Calculated properties

PBE0-D3(BJ)//ωB97X-D3(BJ) predicts that the gas-phase ion-pair dissociation e⁻ + MoHCl → MoH⁺ + Cl⁻ + e⁻ (remark: not checked against measurements) has a thermochemical threshold energy at 0 K of 8.04 eV.
PBE0-D3(BJ)//ωB97X-D3(BJ) predicts that the gas-phase ion-pair formation e⁻ + As(CF3)3 → As(CF3)2⁻ + CF3⁺ + e⁻ (remark: not checked against measurements) has a thermochemical threshold energy at 0 K of 9.10 eV.
r2SCAN-D4//ωB97X-D3(BJ) gives electron-impact ion-pair formation from gas-phase CoF(CO)3 producing CoF(CO)2⁻ and CO⁺ (remark: not checked against measurements; a ground state's spin is unsure) a thermochemical threshold energy at 0 K of 12.95 eV.
ωB97M-V//ωB97X-D3(BJ) predicts that the reaction BH2F(g) + e⁻ → BHF⁺(g) + H(g) + 2e⁻ (remark: not checked against measurements) has a thermochemical threshold energy at 0 K of 12.31 eV.